formula  space group  case  functional  result
B11 TiAu  P4/nmm  -1.5% biaxial strain in the (110) plane  AM05  DOS near E_F (about ±0.2 eV) 0.503 states/eV per atom; mean Fermi velocity ⟨v_F⟩ 4.064 10⁵ m/s; elastic strain energy 8.190 meV per atom; average of the two in-plane principal stresses (tension taken as positive) -5.530 GPa
orthorhombic SrCuO2  -  -1% axial strain in the [010] direction  r2SCAN+rVV10  DOS near E_F (about ±0.2 eV) 0.368 states/eV per atom; spin polarisation in the vicinity of the Fermi level -64.15 %; maximum spin magnetic moment on a single atom 0.563 μB; elastic strain energy 0.511 meV per atom; σ (uniaxial, tension positive) -1.312 GPa